Calculated properties

Formula, System, Theory, Remark, Vertical level above valence band of 4H-SiC (charge +1 to 0) [eV], Relaxation energy after the vertical transition (charge +1 to 0) [eV], Vertical level above valence band of 4H-SiC (charge 0 to +1) [eV], Relaxation energy after the vertical transition (charge 0 to +1) [eV], Mass-weighted displacement ΔQ between the charge states (+1/0) [amu^½ Å]
C at an interstitial site near the interface between (11̄00)-oriented 4H-SiC and its SiO₂ overlayer, "3.9 Å into the 4H-SiC from interface 1, bonded to 1 C + 2 Si at charge +2, bonded to 1 C + 3 Si at charge -2", HSE06 hybrid DFT, one site in one model; this method missed its lab check; includes rebonding, 2.17, 0.79, 0.46, 0.92, 6.8